First-principles data

Crystal & Space group & Method & Result \\
\hline
K$_{2}$H$_{2}$S & I4/mmm & r2SCAN + SOC & r2SCAN E$_{g}$ w/ SOC 3.92 eV \\
Sr2PtSbN & P4/mmm & r2SCAN+rVV10 & σ$_{abs}$/V for a small spherical nanoparticle in water at λ = 400–700 nm 21 μm²/μm³; σ$_{abs}$/V for a small spherical nanoparticle in water at λ = 700–1350 nm 3.1 μm²/μm³ \\
Sc6CoSn2 & P-62m & DFT (r2SCAN) & worst-axis resistivity scaling figure of merit ρ$_{0}$ × λ 47.2 ×10⁻¹⁶ Ω m²; transport spin polarization P$_{t}$ 20 % \\
Zr2MnAl3 & R-3m & DFT (r2SCAN) & main component V$_{zz}$ of the EFG tensor at Zr 0.86 ×10²¹ V/m²; quadrupole asymmetry parameter for zirconium 0.11; absolute value of eQV_zz/h at the zirconium nucleus 3.66 MHz; maximum zirconium nuclear quadrupole resonance (NQR) frequency 1.10 MHz; main component V$_{zz}$ of the EFG tensor at Mn 0.77 ×10²¹ V/m²; quadrupole asymmetry parameter for manganese 0.50 \\